{"formula": "GeAsSe", "sg": "Pnna", "case": "I on Se's site, with the pure elements as reservoirs", "xc": "HSE06", "remark": "not checked against measurements", "ΔHf (EF = E_VBM + Eg/2) [eV]": 1.06, "stable charge state q at midgap EF [e]": 1, "defect formation energy at the valence band maximum (q = +1) [eV]": -0.09, "defect formation energy at the valence band maximum (q = -1) [eV]": 3.21}
{"formula": "zinc-blende Ge0.5Si0.5", "sg": "F-43m, no. 216", "case": "tungsten interstitial, μi = μi(pure element) for every species", "xc": "r2SCAN with HSE06 band edges", "remark": "a lower state may be missing; not checked against measurements", "ΔHf (EF = E_VBM + Eg/2) [eV]": 3.88, "stable charge state q at midgap EF [e]": 0.00}
{"formula": "α-quartz GeO2", "case": "tungsten substituting for germanium, μi = μi(pure element) for every species", "xc": "r2SCAN with HSE06 band edges", "remark": "not checked against measurements", "ΔHf (EF = E_VBM + Eg/2) [eV]": -1.16, "stable charge state q at midgap EF [e]": 2}
{"formula": "Cu2O", "sg": "Pn-3m", "case": "Co on Cu's site, with the pure elements as reservoirs", "xc": "rev-vdW-DF2 with HSE06 band edges", "remark": "not checked against measurements", "ΔHf (EF = E_VBM + Eg/2) [eV]": 0.83, "stable charge state q at midgap EF [e]": 0.00}